DFT results

formula	space group	method	E_form [eV per atom]
Pb4Te3Se	Pm-3m	PET-OMAD-S (machine-learned potential)	-0.4